Simulation summary

| Formula | Symmetry | Case | Theory | Remark | Result |
|---|---|---|---|---|---|
| InP | - | Bi_In, neutral charge state, defect density 1×10²⁰ cm⁻³ | HSE06 (partly with r2SCAN force constants) + T-matrix and Boltzmann transport | the same calculation in r2SCAN missed its lab check; from a small supercell, whose images affect the defect strongly | mean phonon-defect scattering rate τ⁻¹ at 0.5 THz from the force-constant perturbation V_K alone 0.25 ns⁻¹; mean phonon-defect scattering rate τ⁻¹ at 1 THz from the force-constant perturbation V_K alone 6.6 ns⁻¹; mean phonon-defect scattering rate τ⁻¹ at 1.5 THz from the force-constant perturbation V_K alone 83 ns⁻¹; mean phonon-defect scattering rate τ⁻¹ at 2 THz from the force-constant perturbation V_K alone 52 ns⁻¹; mean phonon-defect scattering rate τ⁻¹ at 3 THz from the force-constant perturbation V_K alone 16 ns⁻¹ |
| the reactant complex of the gas-phase oxidative addition Rh(acac)(CO) + NH3 → RhH(acac)(NH2)(CO) | - | singlet; acac: acetylacetonate | ωB97X-D3(BJ) | - | S − ΣS(free reactants) at 298 K, 1 bar -151.3 J/(mol K); q_Hirshfeld (first reactant fragment) -0.23 e |
| GaAs (F-43m) at a substitutional Mg doping level of 8.1×10²⁰ cm⁻³ (Ga-site dopant fraction x = 3.7%) | - | periodic neutral impurities, r2SCAN lattice of the undoped host, spin-orbit coupling neglected | HSE06 on r2SCAN geometries | not checked against measurements | E_V − E_F 0.249 eV; depth of the Fermi level below the CBM 1.538 eV |
| methylated amorphous SiO2 as a model for SiOCH, with 2.8 Si–CH3 nm⁻² and 1.4 OH nm⁻² | - | reaction O-[C4H12NSi]* + Ru(dmpd)2 → O-Ru(dmpd)* + [C4H12NSi]dmpd (Ru(dmpd)2 = bis(2,4-dimethylpentadienyl)ruthenium) at a full inhibitor layer of bis(dimethylamino)dimethylsilane (bound by SiMe2(NMe2)2 + H* → SiC4H12N* + C2H7N; 0.7 per nm²), 1.45 nm² slab cell, gas phase at 10 Pa | transition-state theory on HSE06-D3(BJ)//r2SCAN+rVV10 | not checked against measurements; from a constrained structure, not a true saddle; one patch of a glass that a learned potential made; the slab may have a lower form; with estimated vibrations | log10 k_fwd (k_fwd in s⁻¹, adsorbed reactant) at 250 °C -34.9 |
| gaseous MoS | - | name: molybdenum monosulfide | ωB97X-D3(BJ) | - | Hirshfeld atomic charge of Mo 0.34 e; Hirshfeld atomic charge of S -0.34 e; Hirshfeld spin population on the Mo atom 4.05; Hirshfeld spin population on the S atom -0.05 |
| the aqueous cleavage of the W-O bond of WO2(OH)-OWO2OH (a cluster model of WO3) by OH⁻ | - | 2 further explicit waters, etchant at 1 mol/L, hydrolysis | r2SCAN-D4/SMD//B3LYP-D4 | this method missed its lab check; includes the metal's uptake of water; the metal may hold too few waters; forms with a further bridge, which can be much lower, were left out | Gibbs free energy of association of the separated reactants into the reactant complex at 25 °C -118.5 kJ mol⁻¹; free energy barrier to W–O bond breaking measured from the isolated reactants at 25 °C -99.4 kJ mol⁻¹; Gibbs energy ΔG of the post-reactive complex relative to the reactants at infinite separation (25 °C) -108.6 kJ mol⁻¹ |
| S at the Ir(111)/α-Al2O3(0001) coincidence interface with Al-terminated α-Al2O3 | - | substituting for Ir 2.7 Å from the interface plane, one solute atom per 0.77 nm², matched at 3:1 surface cells, rotated by 30°, Al2O3 strained by -1.1% and -1.1% | r²SCAN | not checked against measurements; an idealized interface, with no sites tried inside the Al2O3; the cell's two interfaces act on each other across the thin layer | E_seg relative to a substitutional site in bulk Ir (negative if bound) -0.41 eV |
| substrate-free alpha-Al2O3 film (R-3c corundum) with (10-10) orientation and 8 layers of cations | - | indexed on a 4.8 × 4.8 × 13.0 Å cell, 2×1 cell, bare, doped with 2 Mg for Al and 1 O vacancy per 123 Å² cell, dopants in the second cation layer | r2SCAN+rVV10 | not checked against measurements; includes a move of the O vacancy to the surface | average effective coordination number (ECN) of magnesium atoms 4.45; average Mg bond length 2.059 Å; average Bader charge on the magnesium atoms 1.69 e; Mg–Mg nearest-neighbour separation 6.43 Å; nearest oxygen vacancy–magnesium distance 4.53 Å; average change in host bond vectors far from the dopant sites 0.02 Å |
| SiCl3N(CH3)2 adsorbed on Si/Ti-terminated C54-TiSi2(131) (axes a < b < c) | - | - | r2SCAN+rVV10//rev-vdW-DF2 | the same calculation in rev-vdW-DF2 missed its lab check on binding energies | Gibbs free energy change on adsorption (harmonic) at 200 °C and 10 Pa 0.18 eV; Gibbs free energy change on adsorption (harmonic) at 300 °C and 10 Pa 0.47 eV; Gibbs free energy change on adsorption (harmonic) at 400 °C and 10 Pa 0.76 eV |
| Ti(0001) with 0.8 I/nm² on the terrace | - | etch step *TiI2 + *I → TiI3(g) (the Ti is an adatom, and takes I from the terrace), 1.19 nm² slab cell | r2SCAN+rVV10 | not checked against measurements; r2SCAN+rVV10's magnetism here may be an artefact; the open-shell product is less sure | reaction energy including product desorption 5.78 eV; energy change on desorption of the gaseous product 5.70 eV |
| near-interfacial oxygen vacancy in the Al2O3/Al0.25Ga0.75N(0001) system | - | 4.8 Å into the amorphous Al2O3 from interface 1, the Ga face, (0001), of Al0.25Ga0.75N against Al2O3, total charge +1, reaction: H in the O vacancy → the vacancy + H on a nearby anion | HISS + transition-state theory with a kT/h prefactor | one path at one site in one model; not checked against measurements | log10 of the forward rate constant (s⁻¹) from the ZPE-corrected barrier at 125 °C -20.5; log10 of the forward rate constant (s⁻¹) from the ZPE-corrected barrier at 400 °C -6.6; log10(k_rev/s⁻¹) with zero-point energy correction at 125 °C 4.8; log10(k_rev/s⁻¹) with zero-point energy correction at 400 °C 8.4 |
| polar orthorhombic (Pca21) Hf0.5Zr0.5O2 with Ba on 3.12% of the cation sites and compensating vacancies on 1.56% of the O sites | - | (111) film at 0% biaxial strain, one quasi-random Zr16Hf15BaO63 cell | r2SCAN+rVV10 | - | crystal volume per cation-sublattice site 33.80 Å3; d_polar, anion average, referenced to fluorite sites 0.290 Å; σ_∥ (mean in-plane stress, tensile positive) -0.2 GPa |
| AlH(CH3)Cl(ads) → Al(CH3)Cl(ads) + H(ads) on Al-terminated RuAl(100) | - | - | harmonic transition-state theory on optB88-vdW//rev-vdW-DF2 | the same calculation in rev-vdW-DF2 missed its lab check on barriers | log10 of the rate constant of the forward reaction in s⁻¹ at 200 °C 3.7; log10 of the rate constant of the forward reaction in s⁻¹ at 300 °C 5.5; log10 of the rate constant of the forward reaction in s⁻¹ at 400 °C 6.7; log10(k_rev/s⁻¹) at 300 °C, per site at unit coverages 11.2; common logarithm of the reaction probability per molecule striking the surface from the gas at 300 °C 0.0 |
| N2H4 adsorbed on Ru(0001) precovered with 0.6 cymene per nm² | - | 1.59 nm² cell, cymene: p-cymene | RPBE//rev-vdW-DF2 | the same calculation in rev-vdW-DF2 missed its lab check on clean surfaces | adsorption energy, with more negative values meaning stronger binding -0.51 eV |
| gas-phase dissociative ionization e⁻ + GaH2Et → GaH2⁺ + C2H5 + 2 e⁻ | - | - | PBE0-D3(BJ)//ωB97X-D3(BJ) | not checked against measurements | 0 K thermochemical threshold energy 9.93 eV |
| product complex of the gas-phase silylation Ru(Me-amd)2(CO)2 + Si2H6 → Ru(Me-amd)(SiH3)(CO)2 + SiH3N(C(CH3)(NCH3))(CH3) | - | singlet; Me-amd: N,N'-dimethylacetamidinate | ωB97X-D3(BJ) | - | S − ΣS(free reactants) at 298 K, 1 bar -199.8 J/(mol K); q_Hirshfeld (first reactant fragment) 0.10 e |
| amorphous InGaZnO4 of low density (5.24 g/cm³) | - | O atom (neighbours Ga at 1.84 Å (which has 4 O), Zn at 1.94 Å (4 O), In at 2.08 Å (5 O); 3.29 Å from the defect) at an O vacancy (charge 0; the missing O was bonded to 1 In, 1 Ga and 1 Zn; nearest metals Zn at 1.6 Å, Ga at 1.8 Å, In at 2.5 Å, Zn at 2.6 Å and In at 3.1 Å), 1 eV broadening, energy scale calibrated to ZnO's measured peak | r2SCAN with half a core hole | such values missed their lab check; a learned potential made the glass | oxygen K-edge XAS onset (0.25 Mb cross-section threshold) 532.08 eV; centre of gravity of the oxygen K-edge X-ray absorption spectrum over 528–548 eV 538.66 eV; energy of the 1st of 2 peaks in the oxygen K-edge X-ray absorption spectrum 536.6 eV; energy of the 2nd of 2 maxima in the oxygen K-edge X-ray absorption spectrum 541.8 eV |
| a-TiO2 with an OH site density of 4.1 sites/nm² | - | reaction O-[C4H12NSi]* + Ru(EtCp)2 → O-Ru(EtCp)* + [C4H12NSi]EtCp* (Ru(EtCp)2 = bis(ethylcyclopentadienyl)ruthenium) at a full inhibitor layer of bis(dimethylamino)dimethylsilane (bound by SiMe2(NMe2)2 + H* → SiC4H12N* + C2H7N; 2.0 per nm²), in-plane cell area 1.46 nm² | r2SCAN+rVV10 | not checked against measurements; one patch of a glass that a learned potential made | apparent activation energy relative to the separated reactants 2.63 eV; activation barrier from the adsorbed state 3.45 eV; reaction energy to the adsorbed products, relative to the separated reactants 1.73 eV |
| RP-phase Sr2ZrO4 | - | (001) epilayer, in-plane strain 0%, space group P42/ncm, Ruddlesden-Popper prototype axes a ≤ b, monodomain, strain clamped, T = 0 K | GGA-PBEsol | not checked against measurements | through-thickness large-signal dielectric constant κ for a ±1 MV/cm field swing 15.4; induced out-of-plane polarisation at a field of 1 MV/cm 1.27 μC/cm²; volumetric energy storage density (ESD) at 1 MV/cm applied across the film thickness 0.63 J/cm³ |
| cyclo[CCCCCH(O)CH] adsorbed on Mo(110) | - | - | rev-vdW-DF2 | - | net charge of the adsorbed species by Bader analysis -2.69 e; adsorption-induced work function change at a coverage of one adsorbate per 1.12 nm² -0.25 eV; highest harmonic vibrational frequency of the adsorbate 2976 cm⁻¹ |
| one Ni atom on a free-standing 1H-MoSe2 sheet with a MoSe3 vacancy complex cut from the top side, three Se neighbours of the missing Mo being absent | - | at the site where it settles coming from above | r2SCAN+rVV10 | - | QTAIM charge of Ni 0.18 e; Hirshfeld spin moment of Ni 0.22 Bohr magnetons; total spin moment of the cell 0 Bohr magnetons; closest Ni–Se distance 2.25 Å; closest Ni–Mo distance 2.68 Å |
| Si2N2O | Cmc21 | Ti on Si's site, charge -1, spin 1/2, about C1 symmetry, nucleus: Ti with 1 O at 1.84 Å and 3 N at 1.95 to 1.97 Å, part of the defect and with the most spin | PBEsol on HSE06 geometries | transition-metal guests' couplings missed their lab check; the orbital term is left out, and may be large | titanium-47 axial hyperfine parameter b, defined by A∥ = a + 2b 13.9 MHz |
| SiH2F(a) → SiH2(a) + F(a) on the (110) face of CsCl-prototype RuSi terminated by both Ru and Si | - | - | rev-vdW-DF2 | this method missed its lab check | forward activation barrier from the adsorbed reactant 0.89 eV |
| p(2×2)-O/Ir(111) (0.25 ML, fcc hollow) | - | O atom (in OH; bonded to H, and to 2 Ir of the surface; donating an H bond to O) of reacted H2O2 (split into 2 × OH (on Ir)), θ = 0.98 nm⁻² | PBEsol ΔSCF on r2SCAN+rVV10 geometries | other products may be lower | O 1s XPS peak position on a Fermi-referenced binding-energy scale calibrated with one measured line 530.36 eV |
| gas-phase B2Br4 fragmenting into BBr2BBr and atomic bromine | - | parent molecule: diboron tetrabromide | CCSD(T)//ωB97X-D3(BJ) | not checked against measurements | D_0 3.91 eV |
| ionizing collision of an electron with a free HfH2Cl2 molecule producing HfHCl2 + H⁺ + 2e | - | - | B2GP-PLYP-D3(BJ)//ωB97X-D3(BJ) | not checked against measurements | 0 K thermochemical threshold energy 16.81 eV |
| polar orthorhombic (Pca21) ZrO2 with Ce on 12.5% of the cation sites | - | (111) film at -2% biaxial strain, one quasi-random Zr28Ce4O64 cell | r²SCAN | not checked against measurements | mean static dielectric constant at fixed strain 28.5; static relative permittivity ε_r along the film normal at constant strain 29.5; average high-frequency dielectric constant ε_∞ 5.29; static dielectric constant along the long a axis at fixed strain 22.9; static relative permittivity ε_r along the b axis at constant strain 28.6; static dielectric constant parallel to the polarization axis c at constant strain 33.9 |
| a single Al adatom on Si(100)-(2×1), with one H on each dimer atom | - | - | transition-state theory on PBEsol with r2SCAN+rVV10's prefactor | the same calculation in r2SCAN+rVV10 missed its lab check on barriers | hopping rate per path in the second easiest direction at 25 °C 3800 s⁻¹; hopping rate per path in the second easiest direction at 100 °C 230000 s⁻¹; hopping rate per path in the second easiest direction at 250 °C 2.4e+07 s⁻¹; hopping rate per path in the second easiest direction at 400 °C 3.2e+08 s⁻¹ |
| gaseous ReF3 | - | name: rhenium trifluoride | binary-encounter-Bethe (BEB) theory on Hartree-Fock orbitals with an ωB97M-V threshold | not checked against measurements; Hartree-Fock's electronic state may differ from DFT's | Maxwellian electron-impact ionization rate coefficient at T_e = 2 eV 1.4e-16 m³/s; Maxwellian electron-impact ionization rate coefficient at T_e = 3 eV 1e-15 m³/s; Maxwellian electron-impact ionization rate coefficient at T_e = 5 eV 6.6e-15 m³/s; Maxwellian electron-impact ionization rate coefficient at T_e = 10 eV 3.7e-14 m³/s |
| hydrogenated amorphous SiCN with 39 atomic percent hydrogen (simulated as Si36N22C28H54) | - | one N2 molecule, solute at rest in its lowest-energy site in one amorphous cell, centred 2.17 Å from the nearest atom of the solute-free host, minimum solute–host separation r(N–H) = 2.57 Å | r2SCAN+rVV10 | the glass is a bond-switching model | harmonic wavenumber ν̃ of the highest-frequency guest mode in a rigid glass matrix 2490 cm⁻¹; 2nd highest harmonic eigenfrequency of the guest with the glass immobilised 140 cm⁻¹; guest harm. vib. freq. (3rd highest, glass fixed) 100 cm⁻¹; harmonic wavenumber ν̃ of the 4th highest guest mode in a rigid glass matrix 90 cm⁻¹; harmonic wavenumber ν̃ of the 5th highest guest mode in a rigid glass matrix 80 cm⁻¹; harmonic wavenumber ν̃ of the 6th highest guest mode in a rigid glass matrix 60 cm⁻¹ |
| gas-phase reaction Zr(iBu)4 → Zr(iBu)3 + iBu | - | - | ωB97M-V//PBE0-D3(BJ) | not checked against measurements | bond dissociation enthalpy, ΔH_298 306.1 kJ mol⁻¹; reaction Gibbs energy, Δ_rG, at T = 298 K and p = 1 bar 245 kJ mol⁻¹; reaction Gibbs energy, Δ_rG, at T = 500 K and p = 1 bar 201 kJ mol⁻¹; reaction Gibbs energy, Δ_rG, at T = 700 K and p = 1 bar 157 kJ mol⁻¹ |
| ZrO2:Y (monoclinic P21/c, 12.5 cat.% Y, compensating V_O at 3.12% of O sites, dopants sequentially filling adjacent cation planes ⊥ polar-phase c axis) | - | supercell of Zr28Y4O62, σ_ij = 0 for all components | HSE06 on r2SCAN+rVV10 geometries | not checked against measurements; the polar phase is strongly distorted | ΔE_HOMO relative to the polar Pca2_1 phase, aligned at the anions -0.10 eV; CBO with respect to the polar Pca21 phase, aligned at the anions -0.20 eV |